First-principles data

r²SCAN gives tetragonal BiZrGe2O8 (space group I-4m2) an imaginary part of the interband dielectric function at 3 eV of 1.5 and an imaginary part of the interband dielectric function at 5 eV of 1.0.
r²SCAN gives tetragonal Cs2RuF6 (space group I4/mmm) a V/N of 20 Å3/atom.
r²SCAN predicts that monoclinic Li3GaAl2O6 (space group C2/m) has an electron DOS effective mass of 0.56 m_0, an effective conduction band density of states (300 K) of 1e+19 cm⁻³, an energy of the next conduction band above the lowest one of 2.41 eV, a m_h* of 1.6 m_0, an effective hole mass for density of states calculations of 2.0 m_0 and a valence band effective density of states N_v at 300 K of 6.9e+19 cm⁻³.
r2SCAN+rVV10 shifted to the HSE06 gap predicts that rhombohedral RbIn2NpCl6 (space group R3) has a n_o(589 nm) of 1.86 and a refractive index along the c axis at 589 nm of 1.87.